DFT results

An O atom (bonded to 3 In and 1 Zn; 2.98 Å from the defect) at interstitial H (charge -1; as H on metal; nearest metals In at 1.9 Å, In at 2.0 Å, Zn at 3.3 Å, Zn at 3.3 Å and Ga at 3.3 Å) in amorphous InGaZnO4 was studied in HSE06 on r2SCAN geometries (remark: such values missed their lab check; a learned potential made the glass; usually not the lowest form at this charge; the sign means little, as η is near 1), where its quadrupole coupling C_Q of ¹⁷O equals 2.52 MHz.